With r²SCAN+SOC, we obtain for Ba$_{2}$Ga$_{3}$Si (P$\bar{6}$m2) a density of states within about 0.2 eV of the Fermi level of 0.531 states/eV per atom.
With HSE06 hybrid DFT, we obtain for As$_{2}$BaRu (R$\bar{3}$m) a density of states within about 0.2 eV of the Fermi level of 0.390 states/eV per atom.
Calculations on Au$_{3}$V (P4/mmm) (with the lattice vectors of NbAu$_{3}$) with WC yield a density of states within about 0.2 eV of the Fermi level of 0.950 states/eV per atom and a mean Fermi velocity of 3.580 10⁵ m/s.
With DFT-LDA, we obtain for L12 InPt$_{3}$ (Pm$\bar{3}$m) ((111) in-plane biaxial strain of +1.6%) a density of states within about 0.2 eV of the Fermi level of 0.731 states/eV per atom, a mean Fermi velocity of 4.019 10⁵ m/s, an energy relative to the unstrained cell of 8.357 meV/atom and a mean in-plane stress, positive in tension of 5.336 GPa.
With r²SCAN+SOC, we obtain for B11 TiAu (P4/nmm) (+1.12% shear strain between [110] and [001]) a density of states within about 0.2 eV of the Fermi level of 0.507 states/eV per atom, a mean Fermi velocity of 4.302 10⁵ m/s, an energy relative to the unstrained cell of 0.593 meV/atom and a shear stress of 1.024 GPa.
Calculations on AlIn$_{2}$Zr (I4/mmm) (with the lattice vectors of ZrIn$_{2}$Ga) with PBEsol+SOC yield a density of states within about 0.2 eV of the Fermi level of 0.325 states/eV per atom and a mean Fermi velocity of 6.531 10⁵ m/s.
Calculations on TiPd2Cd (P4/mmm) (on the lattice of TiPd2In) with optB86b-vdW yield a density of states within about 0.2 eV of the Fermi level of 1.005 states/eV per atom and a mean Fermi velocity of 2.679 10⁵ m/s.
Calculations on AgAlGa$_{2}$La (I$\bar{4}$m2) with DFT (PBEsol) yield a density of states within about 0.2 eV of the Fermi level of 0.258 states/eV per atom, a shear modulus (Hill average) of 54.73 GPa, a Young's modulus (Hill average) of 135.8 GPa, an elastic constant C11 of 148.2 GPa, an elastic constant C12 of 45.05 GPa and an elastic constant C13 of 61.35 GPa.
With r2SCAN meta-GGA, we obtain for PdNiAuIn (Pmmm) a density of states within about 0.2 eV of the Fermi level of 0.262 states/eV per atom.
With r2SCAN meta-GGA, we obtain for CoNiPt$_{4}$ (P4/mmm) (uniaxially strained by +0.75% along [100]) a density of states within about 0.2 eV of the Fermi level of 0.783 states/eV per atom, a spin polarisation near the Fermi level of -53.52 %, a largest spin moment on one atom of 2.236 μB, an energy relative to the unstrained cell of 0.841 meV/atom and a uniaxial stress, positive in tension of 2.384 GPa.
Calculations on InMgPt$_{2}$ (I4/mmm) ((001) in-plane biaxial strain of +3%) with LAK yield a density of states within about 0.2 eV of the Fermi level of 0.422 states/eV per atom and a mean Fermi velocity of 7.237 10⁵ m/s.
With AM05, we obtain for N$_{3}$Sc$_{2}$Zr (Immm) a density of states within about 0.2 eV of the Fermi level of 0.190 states/eV per atom.
With HSE06 hybrid DFT, we obtain for Cr$_{2}$MnTa (F$\bar{4}$3m) a density of states within about 0.2 eV of the Fermi level of 0.298 states/eV per atom and a mean Fermi velocity of 3.279 10⁵ m/s.
With DFT (PBEsol), we obtain for FeMn$_{3}$Sc$_{2}$ (R$\bar{3}$m) a density of states within about 0.2 eV of the Fermi level of 1.073 states/eV per atom, a spin polarisation near the Fermi level of 34.73 %, a shear modulus (Hill average) of 48.43 GPa, a Young's modulus (Hill average) of 132.8 GPa, an elastic constant C11 of 235.0 GPa and an elastic constant C12 of 163.8 GPa.
Calculations on CGe$_{3}$ (P$\bar{3}$m1) with TM yield a density of states within about 0.2 eV of the Fermi level of 0.201 states/eV per atom.
Calculations on CPb$_{4}$Si$_{3}$ (P3m1) with OFR2 yield a density of states within about 0.2 eV of the Fermi level of 0.251 states/eV per atom.
Calculations on CaAgGe (P63/mmc) with DFT (PBEsol) (remark: doubtful) yield a density of states within about 0.2 eV of the Fermi level of 0.430 states/eV per atom.
With HSE06 hybrid DFT, we obtain for YTi2N3 (I4/mmm) (on the lattice of YZr2N3) a density of states within about 0.2 eV of the Fermi level of 0.298 states/eV per atom.
Calculations on NbRu$_{2}$Ti (Fm$\bar{3}$m) with AM05+SOC yield a density of states within about 0.2 eV of the Fermi level of 0.995 states/eV per atom and a mean Fermi velocity of 3.109 10⁵ m/s.
Calculations on WPtCd (P4/nmm) with rev-vdW-DF2 yield a density of states within about 0.2 eV of the Fermi level of 0.443 states/eV per atom.
With vdW-DF3-opt1, we obtain for MgZnGa (P63/mmc) a density of states within about 0.2 eV of the Fermi level of 0.308 states/eV per atom.
Calculations on HfOSTi (P$\bar{3}$m1) with MVS yield a density of states within about 0.2 eV of the Fermi level of 0.548 states/eV per atom.
With MS2, we obtain for Ga$_{5}$IrY (P4/mmm) a density of states within about 0.2 eV of the Fermi level of 0.271 states/eV per atom.
Calculations on ScRhCu4 (F-43m) (on the lattice of TiRhCu4) with DFT (PBEsol) yield a density of states within about 0.2 eV of the Fermi level of 0.654 states/eV per atom, a Drude plasma energy (mean over directions) of 3.831 eV and a resistivity times mean free path, ρλ (mean over directions) of 12.56 10⁻¹⁶ Ω m².